Relaxed structures from a DFT study of interstitial Ag in MgZnO2 (Pmc21)

They can include metastable forms and reference structures, such as a clean host or a free molecule. Learned potentials proposed many of the starting structures, and made any amorphous part.

A periodic cell (AgMg16O32Zn16, charge +3), relaxed in r2SCAN:
65
Lattice="-6.5291 5.614 5.1527 -6.5291 5.614 -5.1527 -6.5291 -5.614 5.1527" pbc="T T T"
Mg -6.563 4.684 -2.555
Mg -9.797 4.686 -2.543
O -8.179 3.744 -2.023
O -9.791 6.553 -1.982
O -5.039 3.687 -1.922
Mg -9.93 0.915 -0.257
Mg -6.444 1.025 -0.316
Zn -11.5 9.358 -0.055
Mg -3.299 1.016 0.024
Zn -11.339 3.69 0.048
Zn -8.186 3.751 -0.014
Mg -9.779 6.58 -0.017
Zn -4.997 3.74 0.057
O -8.199 1.798 0.16
Mg -12.992 6.513 0.268
O -13.051 4.583 0.516
O -11.403 1.826 0.593
O -4.963 1.858 0.596
O -9.777 4.712 0.62
O -6.598 4.721 0.607
O -11.374 7.521 0.568
O -13.045 10.361 0.637
O -6.665 -0.731 0.711
Ag -8.136 0.344 1.743
Zn -11.412 1.881 2.545
Mg -13.084 4.551 2.485
Zn -14.735 7.502 2.545
Zn -11.387 7.498 2.522
Mg -9.994 -1.097 2.636
Zn -14.686 1.856 2.568
Zn -4.903 1.86 2.573
Mg -9.818 4.725 2.587
Mg -6.552 4.734 2.57
Mg -6.377 -1.059 2.865
O -16.349 6.465 2.948
O -13.062 6.48 2.88
O -8.196 -1.785 3.092
O -9.681 0.924 3.108
O -4.95 3.751 3.129
O -4.776 -1.963 3.212
O -13.025 0.945 3.164
O -14.712 3.74 3.157
O -11.437 3.759 3.183
O -9.806 6.591 3.208
O -8.184 3.934 3.282
O -6.468 0.88 3.368
Zn -7.987 2.109 3.505
Zn -8.199 -1.9 5.114
Mg -13.095 0.967 5.128
Zn -14.771 3.7 5.101
Zn -11.401 3.749 5.134
Mg -6.543 -4.616 5.158
Mg -9.842 0.922 5.239
Zn -8.205 3.961 5.317
O -8.177 1.925 5.592
O -8.18 -3.739 5.743
O -9.83 -0.963 5.66
O -14.694 1.887 5.743
O -11.467 1.902 5.675
O -16.391 4.705 5.762
O -9.9 4.761 5.801
Mg -9.821 -1.047 7.633
Zn -11.456 1.841 7.656
Zn -14.705 1.867 7.713
O -13.07 0.984 8.338

A periodic cell (AgMg16O32Zn16, charge +3, atomic moments summing to 1.9 μB), relaxed in r2SCAN with forces of up to 0.17 eV/Å left:
65
Lattice="-6.5291 5.614 5.1527 -6.5291 5.614 -5.1527 -6.5291 -5.614 5.1527" pbc="T T T"
Mg -6.523 4.607 -2.678
O -8.158 3.731 -2.062
O -9.765 6.461 -2.065
O -4.891 3.754 -1.989
Zn -8.154 3.629 -0.142
Mg -9.877 6.595 -0.14
Mg -9.79 0.943 -0.005
Mg -6.527 0.943 -0.005
Mg -13.066 0.959 0.016
Mg -3.251 0.959 0.014
Zn -11.481 3.722 -0.026
Zn -4.837 3.723 -0.023
Mg -13.055 6.603 0.003
Zn -11.323 9.321 0.073
O -11.425 1.867 0.545
O -4.892 1.867 0.544
O -13.026 10.281 0.476
O -8.158 1.856 0.577
O -13.025 4.728 0.615
O -11.414 7.456 0.619
O -9.795 4.69 0.666
O -6.519 4.692 0.668
Ag -8.158 5.61 1.767
Mg -3.264 -1.006 2.475
Zn -11.474 1.825 2.522
Zn -8.16 1.845 2.542
Zn -4.845 1.825 2.521
Zn -14.688 1.857 2.53
Mg -9.82 -0.853 2.611
Mg -6.496 -0.853 2.611
Mg -16.263 4.658 2.58
Mg -13.112 4.657 2.58
Zn -14.686 7.44 2.559
Zn -11.444 7.484 2.574
Mg -10.043 4.499 2.819
Mg -6.276 4.497 2.825
O -13.081 0.846 3.086
O -8.16 3.816 3.102
O -9.739 6.51 3.139
O -4.896 -1.86 3.162
O -9.811 1.015 3.185
O -6.508 1.015 3.185
O -11.623 3.634 3.245
O -4.693 3.633 3.245
O -14.687 3.702 3.193
O -16.328 6.523 3.18
O -13.045 6.522 3.18
O -8.158 -1.644 3.251
Mg -12.968 0.98 5.011
Zn -8.159 -1.79 5.237
Mg -9.791 0.99 5.156
Zn -11.521 3.708 5.225
Zn -8.16 3.733 5.171
Zn -14.686 3.799 5.15
O -9.82 4.669 5.63
O -8.158 -3.708 5.677
O -14.687 1.822 5.744
O -8.158 1.882 5.729
O -9.82 -0.885 5.767
O -11.432 1.842 5.771
O -16.284 4.705 5.809
O -13.089 4.705 5.809
Zn -11.401 1.871 7.726
Zn -14.682 2.198 7.934
O -13.103 0.893 8.294

A periodic cell (AgMg16O32Zn16, charge -1), relaxed in r2SCAN with forces of up to 0.16 eV/Å left:
65
Lattice="-6.5291 5.614 5.1527 -6.5291 5.614 -5.1527 -6.5291 -5.614 5.1527" pbc="T T T"
Mg -6.515 4.675 -2.482
O -9.686 6.769 -2.508
Mg -9.907 4.718 -2.382
O -8.18 3.729 -2.007
O -4.871 3.762 -1.988
O -10.826 5.398 -0.663
Mg -9.847 7.034 -0.486
Zn -11.479 3.668 -0.146
Mg -6.469 0.907 -0.027
Mg -9.741 0.976 0.003
Zn -8.103 3.652 0.002
Zn -4.824 3.749 -0.023
Mg -12.737 6.402 -0.021
Zn -11.451 9.492 0.022
Mg -3.205 1.027 0.425
O -8.079 1.774 0.591
O -11.389 1.857 0.572
O -4.939 1.893 0.566
O -6.447 4.635 0.576
O -11.355 7.674 0.649
O -13.079 4.576 0.674
O -13.027 10.387 0.723
Ag -9.59 5.079 1.253
Mg -9.786 -0.967 2.549
Zn -5.036 1.901 2.513
Zn -14.441 1.981 2.467
Mg -6.618 4.572 2.549
Mg -6.549 -0.994 2.591
Zn -11.352 1.903 2.59
Zn -8.158 1.875 2.584
Mg -16.288 4.604 2.578
Mg -12.971 4.63 2.62
Zn -14.632 7.415 2.604
Zn -11.335 7.473 2.621
O -4.983 -2.095 2.892
O -8.183 -1.927 3.104
O -12.992 0.932 3.212
O -9.761 0.885 3.177
O -6.554 0.879 3.164
O -14.641 3.775 3.213
O -4.9 3.756 3.183
O -16.264 6.46 3.199
O -12.978 6.505 3.18
O -11.433 3.689 3.388
O -8.037 3.609 3.484
O -9.797 6.542 3.461
Mg -9.723 4.575 3.672
Mg -6.475 -4.677 5.094
Zn -8.139 -1.866 5.086
Mg -9.674 0.886 5.145
Mg -13.072 0.896 5.171
Zn -14.656 3.794 5.19
Zn -11.497 3.586 5.444
Zn -7.963 3.567 5.46
O -8.011 -3.712 5.668
O -11.366 1.679 5.717
O -14.716 1.878 5.67
O -9.754 4.614 5.729
O -16.294 4.734 5.746
O -9.739 -0.967 5.772
O -7.991 1.667 5.793
O -13.046 4.7 5.792
Zn -11.403 1.644 7.694
Zn -14.751 1.76 7.721
O -13.085 0.818 8.292

A periodic cell (AgMg16O32Zn16, atomic moments summing to 0.6 μB), relaxed in r2SCAN with forces of up to 0.20 eV/Å left:
65
Lattice="-6.5291 5.614 5.1527 -6.5291 5.614 -5.1527 -6.5291 -5.614 5.1527" pbc="T T T"
Mg -6.44 4.663 -2.602
Mg -9.795 4.621 -2.476
O -9.782 6.644 -2.394
O -8.062 3.674 -2.226
O -4.856 3.714 -2.017
O -9.813 4.749 -0.384
Mg -9.825 6.739 -0.401
Zn -8.057 3.639 -0.253
Zn -11.455 3.715 -0.148
Mg -6.533 0.948 -0.047
Mg -13.014 0.969 -0.025
Mg -9.783 0.961 0.018
Zn -4.884 3.754 -0.04
Mg -13.008 6.535 0.018
Zn -11.391 9.358 0.018
Mg -3.243 1.046 0.412
O -11.399 1.898 0.586
O -8.15 1.876 0.57
O -4.976 1.903 0.569
O -6.548 4.645 0.609
O -13.003 4.668 0.597
O -11.37 7.463 0.559
O -12.981 10.35 0.604
Ag -9.017 5.202 1.587
Zn -14.531 1.929 2.545
Zn -5.03 1.923 2.52
Mg -9.786 -0.959 2.561
Mg -6.59 -0.923 2.586
Zn -11.4 1.89 2.583
Zn -8.182 1.906 2.572
Mg -16.307 4.639 2.566
Mg -12.993 4.626 2.572
Mg -6.52 4.619 2.623
Zn -14.658 7.36 2.553
Zn -11.333 7.419 2.583
O -4.987 -1.934 2.961
O -13 6.493 3.147
O -8.18 -1.867 3.162
O -13.02 0.886 3.2
O -9.784 0.907 3.156
O -6.554 0.927 3.207
O -14.663 3.777 3.159
O -4.876 3.754 3.184
O -16.298 6.496 3.207
O -8.147 3.728 3.345
O -11.508 3.67 3.382
O -9.784 6.541 3.471
Mg -9.883 4.586 3.755
Zn -8.139 -1.844 5.143
Mg -9.786 0.909 5.12
Zn -14.706 3.761 5.14
Mg -13.082 0.906 5.161
Zn -11.617 3.61 5.441
Zn -8.015 3.65 5.407
O -8.049 -3.7 5.736
O -8.144 1.755 5.733
O -14.737 1.855 5.685
O -9.809 4.628 5.731
O -9.784 -0.945 5.753
O -11.428 1.728 5.762
O -16.314 4.711 5.757
O -13.136 4.742 5.791
Zn -11.41 1.769 7.741
Zn -14.705 1.873 7.792
O -13.065 0.886 8.323

A periodic cell (AgMg16O32Zn16, charge +2, atomic moments summing to 0.9 μB), relaxed in r2SCAN with forces of up to 0.19 eV/Å left:
65
Lattice="-6.5291 5.614 5.1527 -6.5291 5.614 -5.1527 -6.5291 -5.614 5.1527" pbc="T T T"
Mg -6.494 4.692 -2.571
O -8.169 3.806 -2.134
O -4.912 3.733 -1.976
O -9.808 6.528 -1.998
Mg -6.332 0.823 -0.546
Mg -9.869 0.906 -0.232
O -8.11 1.809 -0.218
Zn -8.176 3.821 -0.137
Mg -13.05 0.994 0.034
Mg -3.296 0.993 0.04
Zn -11.376 3.715 0.004
Zn -4.964 3.7 0.004
Mg -9.784 6.558 -0.036
Zn -11.412 9.38 -0.018
Mg -13.047 6.521 0.33
O -13.076 4.568 0.492
O -11.379 7.504 0.51
O -11.36 1.839 0.603
O -5.034 1.801 0.58
O -9.766 4.685 0.607
O -6.577 4.678 0.603
O -12.992 10.355 0.63
Ag -7.454 1.355 1.62
Mg -13.083 4.482 2.427
Zn -11.318 7.558 2.449
Mg -9.822 -0.939 2.588
Mg -3.311 -0.937 2.555
Zn -11.431 1.848 2.594
Zn -14.696 1.854 2.587
Zn -4.894 1.856 2.641
Mg -9.821 4.684 2.584
Mg -6.554 4.665 2.588
Zn -14.745 7.511 2.622
Mg -6.521 -1.021 2.701
O -13.03 6.459 2.681
O -16.404 6.47 2.918
O -8.201 -1.884 3.117
O -4.873 -1.889 3.18
O -13.066 0.93 3.183
O -14.682 3.729 3.219
O -11.441 3.746 3.178
O -4.943 3.725 3.157
O -9.851 6.537 3.223
O -8.188 3.831 3.284
O -9.921 0.849 3.419
O -6.548 0.886 3.4
Zn -8.479 2.024 3.688
Zn -8.222 -1.923 5.09
Mg -13.12 0.951 5.143
Zn -14.697 3.745 5.208
Zn -11.456 3.732 5.161
Zn -8.157 3.971 5.365
Mg -9.961 0.838 5.493
O -8.256 1.907 5.67
O -8.177 -3.772 5.764
O -9.84 -1.068 5.788
O -14.722 1.865 5.758
O -11.553 1.9 5.771
O -9.882 4.734 5.756
O -16.314 4.753 5.75
O -13.092 4.821 5.786
Mg -9.803 -1.086 7.732
Zn -14.729 1.832 7.739
Zn -11.55 1.884 7.736
O -13.106 0.907 8.375

A periodic cell (AgMg16O32Zn16, charge +3), relaxed in r2SCAN:
65
Lattice="-6.5291 5.614 5.1527 -6.5291 5.614 -5.1527 -6.5291 -5.614 5.1527" pbc="T T T"
Mg -9.583 4.532 -2.577
Mg -6.469 4.643 -2.549
O -9.961 6.481 -2.084
O -4.849 3.71 -1.977
O -8.027 3.68 -1.928
Mg -6.604 1.043 -0.44
Mg -3.143 0.876 -0.195
Mg -13.034 0.957 0
Mg -9.737 0.972 0.035
Zn -11.269 3.665 0.042
Zn -4.873 3.712 0.023
Mg -9.716 6.536 0.024
Zn -8.042 3.715 0.052
Zn -11.346 9.542 0.134
O -4.888 1.732 0.255
O -13.05 4.567 0.422
Mg -13.094 6.581 0.405
O -11.353 7.534 0.442
O -9.71 4.668 0.526
O -11.393 1.835 0.581
O -8.066 1.827 0.568
O -6.449 4.701 0.607
O -13.034 10.325 0.641
Ag -5.093 0.167 1.697
Mg -13.012 4.523 2.444
Mg -9.714 4.59 2.496
Zn -14.779 7.501 2.508
Zn -11.303 7.498 2.509
Mg -9.749 -0.965 2.597
Zn -14.707 1.844 2.582
Zn -11.42 1.791 2.567
Zn -8.131 1.834 2.56
Mg -16.291 4.719 2.63
Mg -6.487 4.725 2.569
O -13.034 6.488 2.735
O -9.727 6.475 3.01
O -4.871 -1.74 3.091
O -11.365 3.703 3.052
O -8.079 3.732 3.112
O -13.087 0.906 3.17
O -9.777 0.9 3.156
O -14.655 3.739 3.167
O -16.33 6.593 3.22
O -8.249 -1.963 3.273
O -4.864 3.903 3.266
Zn -5.053 2.067 3.429
Mg -6.645 -1.02 3.524
O -6.606 0.924 3.463
Zn -11.285 3.648 5.003
Mg -13.014 0.946 5.134
Mg -9.799 0.935 5.121
Zn -8.062 3.729 5.079
Zn -14.6 3.767 5.165
Zn -8.346 -2.005 5.275
O -12.89 4.837 5.513
O -14.636 1.892 5.671
O -11.408 1.868 5.724
O -8.236 1.902 5.725
O -9.713 4.657 5.724
O -8.17 -3.842 5.78
O -9.825 -0.915 5.818
O -16.184 4.72 5.788
Zn -14.625 1.869 7.655
Zn -11.42 1.901 7.691
O -13.023 0.978 8.336

A periodic cell (AgMg16O32Zn16, charge +3, atomic moments summing to 1.9 μB), relaxed in r2SCAN:
65
Lattice="-6.5291 5.614 5.1527 -6.5291 5.614 -5.1527 -6.5291 -5.614 5.1527" pbc="T T T"
Mg -9.599 4.581 -2.471
Mg -6.471 4.653 -2.545
O -4.852 3.722 -1.984
O -8.028 3.675 -1.939
O -9.811 6.492 -1.941
Mg -6.617 1.034 -0.459
Mg -3.166 0.926 -0.192
Mg -13.041 0.963 0.005
Mg -9.738 0.962 0.023
Zn -8.041 3.707 0.044
Zn -4.896 3.719 0.018
Zn -11.268 3.661 0.068
Mg -9.674 6.538 0.094
Zn -11.397 9.542 0.123
O -4.915 1.746 0.249
O -13.054 4.594 0.411
Mg -13.056 6.596 0.403
O -11.338 7.54 0.441
O -9.701 4.654 0.541
O -11.392 1.823 0.574
O -8.069 1.822 0.565
O -6.468 4.701 0.622
O -13.091 10.329 0.644
Ag -5.131 0.115 1.682
Zn -8.113 1.842 2.547
Mg -13.021 4.536 2.454
Mg -9.721 4.591 2.499
Zn -14.773 7.504 2.489
Zn -11.297 7.512 2.516
Mg -9.749 -0.968 2.588
Zn -14.672 1.834 2.604
Zn -11.391 1.784 2.554
Mg -16.313 4.72 2.617
Mg -6.504 4.711 2.585
O -13.028 6.507 2.711
O -11.364 3.7 3.023
O -9.725 6.475 3.011
O -4.869 -1.765 3.126
O -14.677 3.744 3.122
O -13.04 0.908 3.183
O -9.738 0.9 3.151
O -8.107 3.729 3.154
O -16.312 6.589 3.208
O -8.256 -1.961 3.29
O -6.499 0.91 3.316
O -4.881 3.888 3.263
Zn -4.862 2.035 3.401
Mg -6.639 -1.046 3.535
Zn -11.368 3.627 4.971
Mg -13.002 0.946 5.147
Mg -9.796 0.929 5.111
Zn -8.116 3.748 5.11
Zn -14.658 3.757 5.12
Zn -8.353 -1.998 5.297
O -12.973 4.778 5.352
O -14.604 1.905 5.703
O -11.388 1.869 5.731
O -8.217 1.904 5.687
O -8.172 -3.838 5.786
O -9.843 -0.911 5.81
O -16.231 4.713 5.779
O -9.835 4.717 5.791
Zn -14.61 1.874 7.672
Zn -11.41 1.897 7.701
O -13.015 0.966 8.344

A periodic cell (AgMg16O32Zn16, charge +2, atomic moments summing to 0.9 μB), relaxed in r2SCAN with forces of up to 0.12 eV/Å left:
65
Lattice="-6.5291 5.614 5.1527 -6.5291 5.614 -5.1527 -6.5291 -5.614 5.1527" pbc="T T T"
Mg -6.513 4.701 -2.617
O -8.163 3.786 -2.113
O -4.909 3.801 -2.016
O -9.791 6.565 -1.994
Mg -9.786 0.761 -0.481
Zn -11.436 3.838 -0.15
Mg -6.554 0.982 -0.052
Zn -8.149 3.833 -0.144
Zn -4.933 3.722 -0.048
Mg -9.793 6.62 -0.034
Zn -11.409 9.361 0.024
Mg -3.263 1.046 0.055
O -11.291 1.87 0.129
Mg -12.94 6.511 0.14
O -8.3 1.871 0.174
O -4.954 1.861 0.603
O -13.023 4.637 0.63
O -6.558 4.632 0.63
O -9.792 4.738 0.592
O -11.378 7.505 0.63
O -13.026 10.362 0.572
Ag -9.818 2.381 1.618
Mg -6.542 -0.913 2.527
Mg -3.261 -0.892 2.53
Zn -14.613 7.528 2.528
Mg -9.79 -0.919 2.581
Zn -14.675 1.874 2.576
Zn -4.907 1.873 2.576
Mg -13.034 4.609 2.59
Mg -6.541 4.607 2.59
Mg -9.789 4.837 2.616
Zn -11.406 7.541 2.599
O -16.315 6.462 2.706
O -4.892 -1.823 3.033
O -8.142 -1.813 3.138
O -13.038 6.52 3.111
O -14.669 3.743 3.189
O -11.346 3.723 3.156
O -8.229 3.741 3.163
O -4.909 3.741 3.194
O -13.144 0.875 3.31
O -6.447 0.878 3.296
O -9.793 6.635 3.254
Zn -11.512 1.798 3.449
Zn -8.072 1.817 3.41
O -9.786 0.858 3.47
Mg -6.505 -4.636 5.091
Zn -8.119 -1.892 5.107
Zn -14.702 3.746 5.17
Zn -11.426 3.861 5.234
Zn -8.15 3.863 5.23
Mg -13.177 0.894 5.311
Mg -9.786 0.863 5.551
O -11.491 1.89 5.626
O -8.088 1.895 5.62
O -9.791 -1.074 5.709
O -13.083 4.745 5.716
O -16.319 4.75 5.734
O -9.79 4.763 5.725
O -8.1 -3.754 5.755
O -14.739 1.894 5.785
Mg -9.79 -1.147 7.628
Zn -11.491 1.913 7.695
Zn -14.711 1.929 7.753
O -13.076 0.905 8.252

A periodic cell (AgMg16O32Zn16, charge +2, atomic moments summing to 0.9 μB), relaxed in r2SCAN:
65
Lattice="-6.5291 5.614 5.1527 -6.5291 5.614 -5.1527 -6.5291 -5.614 5.1527" pbc="T T T"
Mg -6.553 4.613 -2.585
O -8.174 3.767 -1.96
O -4.832 3.84 -1.985
O -9.861 6.427 -1.911
Zn -11.278 3.758 -0.149
Mg -9.767 0.94 0.013
Mg -3.185 0.929 0.012
Zn -8.134 3.709 0.014
Zn -4.835 3.725 0.012
Mg -12.975 6.485 0.038
Zn -11.402 9.301 0.042
Mg -6.462 0.995 0.097
Mg -9.788 6.511 0.057
O -11.474 1.83 0.509
O -8.142 1.836 0.632
O -4.792 1.853 0.628
O -9.763 4.644 0.639
O -6.488 4.638 0.574
O -13.036 10.252 0.61
O -12.984 4.555 0.74
O -11.388 7.434 0.654
Zn -12.724 2.684 1.765
Mg -9.631 -1.105 2.543
Mg -6.481 -1.013 2.525
Mg -3.249 -1.002 2.514
Mg -6.502 4.559 2.535
Zn -4.884 1.848 2.604
Zn -7.982 1.859 2.595
Mg -16.309 4.612 2.649
Mg -9.813 4.577 2.604
Zn -14.662 7.519 2.649
Zn -11.357 7.528 2.622
Zn -14.938 1.85 2.662
Mg -13.081 4.896 2.766
O -4.86 -1.943 3.076
Ag -11.194 1.17 3.093
O -11.536 3.697 3.108
O -8.04 -1.994 3.178
O -6.425 0.817 3.22
O -13.242 0.937 3.175
O -14.618 3.726 3.15
O -8.146 3.708 3.177
O -4.876 3.706 3.209
O -16.284 6.504 3.175
O -9.771 6.483 3.2
O -12.999 6.7 3.301
O -9.289 0.664 3.375
Mg -6.503 -4.818 4.997
Zn -8.153 -1.876 5.122
Zn -11.394 3.7 5.118
Mg -13.092 0.903 5.218
Zn -14.653 3.72 5.161
Zn -8.117 3.658 5.159
Mg -9.607 0.856 5.343
O -11.35 1.77 5.625
O -14.696 1.848 5.73
O -9.759 4.646 5.7
O -16.284 4.673 5.747
O -13.013 4.681 5.701
O -8 -3.771 5.815
O -9.731 -1.01 5.845
O -8.025 1.816 5.836
Zn -14.671 1.767 7.705
Zn -11.385 1.792 7.688
O -13.013 0.83 8.209

A periodic cell (AgMg16O32Zn16, charge +1), relaxed in r2SCAN with forces of up to 0.15 eV/Å left:
65
Lattice="-6.5291 5.614 5.1527 -6.5291 5.614 -5.1527 -6.5291 -5.614 5.1527" pbc="T T T"
Mg -9.792 4.662 -2.546
Mg -6.465 4.663 -2.534
O -8.13 3.818 -1.944
O -9.793 6.531 -1.929
O -4.871 3.757 -1.799
Zn -11.59 9.335 -0.259
Mg -9.793 1.057 -0.19
Mg -3.264 0.932 0.001
Zn -11.401 3.764 0.032
Zn -8.184 3.764 0.032
Mg -9.793 6.575 0.032
Mg -13.012 0.947 0.068
Mg -6.574 0.947 0.065
Zn -5.006 3.677 0.291
O -4.904 1.787 0.604
O -11.378 1.873 0.617
O -8.208 1.873 0.617
O -9.793 4.72 0.638
O -13.007 4.753 0.611
O -6.58 4.753 0.612
O -11.421 7.527 0.604
O -13.008 10.305 0.638
Mg -6.591 -0.95 2.619
Zn -14.68 1.778 2.584
Zn -4.906 1.777 2.584
Zn -11.369 1.891 2.628
Zn -8.218 1.891 2.627
Mg -12.99 4.712 2.556
Mg -9.792 4.669 2.597
Mg -6.598 4.714 2.558
Zn -14.581 7.58 2.615
Mg -16.322 4.684 2.729
Zn -11.447 7.477 2.653
O -14.603 3.71 2.938
O -4.984 3.711 2.935
O -16.322 6.684 2.927
O -4.925 -1.795 3.208
O -13.012 0.924 3.18
O -6.574 0.925 3.18
O -11.417 3.787 3.189
O -8.168 3.787 3.189
O -9.792 6.545 3.182
O -13.052 6.539 3.25
O -8.185 -1.854 3.355
O -9.793 1.089 3.5
Mg -9.794 -0.787 3.772
Zn -14.524 3.721 4.895
O -16.321 4.738 4.853
Mg -13.068 0.987 5.141
Mg -6.518 0.987 5.141
Zn -11.435 3.803 5.164
Zn -8.151 3.803 5.165
Zn -8.051 -1.935 5.438
Mg -9.793 1.168 5.58
O -9.796 -0.872 5.75
O -8.154 -3.825 5.757
O -14.694 1.914 5.758
O -11.536 1.958 5.803
O -8.05 1.957 5.803
O -13.106 4.692 5.792
O -9.793 4.695 5.791
Ag -16.324 3.736 6.754
Zn -14.668 1.865 7.805
Zn -11.535 1.966 7.767
O -13.063 0.928 8.405

A periodic cell (AgMg16O32Zn16, charge +1), relaxed in r2SCAN with forces of up to 0.11 eV/Å left:
65
Lattice="-6.5291 5.614 5.1527 -6.5291 5.614 -5.1527 -6.5291 -5.614 5.1527" pbc="T T T"
Mg -6.527 4.631 -2.501
O -8.249 3.696 -2.202
O -4.806 3.698 -2.197
O -9.806 6.542 -1.97
O -6.53 4.792 -0.367
Zn -8.22 3.706 -0.203
Zn -4.844 3.715 -0.192
Mg -9.761 0.982 -0.063
Mg -3.298 0.986 -0.059
Mg -6.529 0.988 0.006
Zn -11.411 3.796 -0.038
Mg -9.742 6.548 -0.005
Zn -11.219 9.249 0.259
Mg -13.06 1.045 0.4
O -11.336 1.927 0.521
O -8.15 1.919 0.569
O -4.909 1.922 0.571
O -13.055 4.69 0.585
O -9.731 4.678 0.584
O -11.403 7.37 0.588
O -13.051 10.24 0.575
Ag -6.637 5.435 1.578
Mg -6.527 -0.929 2.548
Zn -14.849 1.963 2.478
Zn -11.271 1.963 2.47
Mg -9.73 -0.905 2.565
Mg -3.329 -0.917 2.555
Zn -8.142 1.91 2.567
Zn -4.911 1.906 2.569
Mg -9.735 4.643 2.569
Mg -13.054 4.664 2.551
Zn -14.695 7.394 2.555
Zn -11.423 7.395 2.564
O -13.058 1.047 2.695
O -4.924 -1.856 3.134
O -8.133 -1.845 3.142
O -6.528 0.935 3.147
O -14.698 3.787 3.147
O -11.41 3.785 3.15
O -16.361 6.515 3.13
O -9.752 6.517 3.133
O -9.779 0.942 3.187
O -13.059 6.519 3.196
O -8.192 3.714 3.34
O -4.828 3.697 3.354
Mg -6.501 4.51 3.787
Mg -13.049 1.24 4.644
Zn -8.174 -1.813 5.125
Mg -6.526 0.933 5.114
Zn -14.662 3.794 5.13
Zn -11.452 3.791 5.133
Mg -9.845 0.942 5.153
Zn -8.35 3.647 5.395
O -8.253 -3.684 5.68
O -9.855 -0.93 5.734
O -8.178 1.765 5.732
O -14.627 1.888 5.676
O -11.489 1.887 5.681
O -13.056 4.738 5.741
O -16.24 4.767 5.768
O -9.868 4.765 5.758
Mg -9.845 -0.97 7.716
Zn -14.683 1.905 7.748
Zn -11.443 1.886 7.738
O -13.057 0.896 8.573

A periodic cell (AgMg16O32Zn16, atomic moments summing to 0.6 μB), relaxed in r2SCAN:
65
Lattice="-6.5291 5.614 5.1527 -6.5291 5.614 -5.1527 -6.5291 -5.614 5.1527" pbc="T T T"
Mg -6.549 4.571 -2.541
O -8.235 3.725 -2
O -4.89 3.729 -1.981
O -9.801 6.437 -1.974
Mg -6.543 1.082 -0.069
Mg -9.824 0.929 -0.003
Mg -3.268 1.04 0.001
Zn -8.232 3.736 0.001
Zn -4.895 3.729 -0.004
Mg -13.042 6.467 0.002
Mg -9.785 6.492 0.011
Zn -11.418 9.304 -0.017
Mg -13.062 0.844 0.056
O -11.417 7.42 0.535
O -8.201 1.854 0.571
O -4.908 1.857 0.629
O -6.545 4.633 0.576
O -11.436 1.775 0.738
O -13.022 10.23 0.656
O -13.088 4.699 0.868
O -9.656 4.751 0.886
Zn -11.289 3.787 1.092
O -4.921 -1.865 2.242
Mg -6.624 -0.859 2.21
Mg -3.23 -0.956 2.368
Mg -6.501 4.599 2.537
Zn -14.729 7.457 2.548
Zn -11.417 7.481 2.51
Mg -9.793 -1.012 2.565
Zn -14.715 1.814 2.569
Zn -8.148 1.845 2.553
Zn -4.896 1.815 2.621
Zn -11.436 1.698 2.77
Mg -13.13 4.693 2.912
Mg -9.653 4.726 2.928
O -8.1 -1.843 3.119
O -11.384 3.719 3.14
O -13.124 0.827 3.175
O -9.733 0.845 3.156
O -6.534 0.845 3.156
O -14.761 3.67 3.155
O -8.06 3.676 3.195
O -4.889 3.707 3.155
O -16.344 6.48 3.162
O -13.059 6.63 3.153
O -9.785 6.64 3.212
Ag -5.766 -2.369 4.161
Mg -13.115 0.87 5.122
Mg -9.731 0.867 5.097
Zn -14.795 3.671 5.115
Zn -8.139 -1.878 5.211
Zn -8.057 3.647 5.157
Zn -11.405 3.699 5.262
O -13.144 4.757 5.383
O -11.419 1.715 5.519
O -9.682 4.731 5.496
O -8.137 -3.776 5.742
O -9.785 -0.969 5.745
O -14.692 1.828 5.737
O -8.146 1.789 5.725
O -16.347 4.67 5.757
Zn -11.388 1.691 7.487
Mg -9.806 -1.006 7.707
Zn -14.66 1.861 7.719
O -13.038 0.854 8.331

A periodic cell (AgMg16O32Zn16, atomic moments summing to 0.6 μB), relaxed in r2SCAN with forces of up to 0.14 eV/Å left:
65
Lattice="-6.5291 5.614 5.1527 -6.5291 5.614 -5.1527 -6.5291 -5.614 5.1527" pbc="T T T"
Mg -9.793 4.666 -2.547
Mg -6.458 4.662 -2.541
O -8.131 3.827 -1.951
O -9.793 6.528 -1.926
O -4.899 3.755 -1.759
Zn -11.573 9.339 -0.252
Mg -9.793 1.068 -0.206
Mg -3.264 0.932 0.011
Zn -11.404 3.772 0.028
Zn -8.181 3.772 0.027
Mg -9.793 6.578 0.034
Mg -13.013 0.951 0.066
Mg -6.573 0.951 0.066
Zn -5.01 3.679 0.299
O -4.904 1.782 0.617
O -11.377 1.88 0.609
O -8.209 1.88 0.608
O -9.793 4.722 0.636
O -12.997 4.759 0.627
O -6.59 4.759 0.627
O -11.433 7.511 0.59
O -13.016 10.31 0.631
Mg -6.599 -0.951 2.611
Zn -14.677 1.779 2.595
Zn -4.91 1.779 2.595
Zn -11.358 1.872 2.622
Zn -8.229 1.872 2.622
Mg -12.982 4.714 2.567
Mg -9.793 4.661 2.594
Mg -6.605 4.715 2.567
Zn -14.569 7.587 2.61
Mg -16.322 4.694 2.724
Zn -11.434 7.485 2.651
O -14.6 3.715 2.932
O -4.987 3.715 2.931
O -16.322 6.705 2.903
O -4.926 -1.787 3.202
O -13.007 0.92 3.177
O -6.58 0.921 3.177
O -11.413 3.772 3.184
O -8.173 3.772 3.185
O -9.793 6.519 3.2
O -13.048 6.541 3.253
O -8.158 -1.857 3.393
O -9.793 1.085 3.518
Mg -9.793 -0.804 3.764
O -16.322 4.764 4.813
Zn -14.542 3.726 4.902
Mg -13.059 0.98 5.136
Mg -6.527 0.98 5.136
Zn -11.436 3.805 5.16
Zn -8.15 3.804 5.16
Zn -8.048 -1.934 5.451
Mg -9.793 1.16 5.585
O -14.681 1.897 5.743
O -8.154 -3.832 5.77
O -9.794 -0.87 5.758
O -11.533 1.96 5.799
O -8.052 1.959 5.799
O -13.098 4.696 5.784
O -9.793 4.692 5.793
Ag -16.323 3.723 6.741
Zn -14.682 1.873 7.804
Zn -11.546 1.973 7.763
O -13.068 0.928 8.407
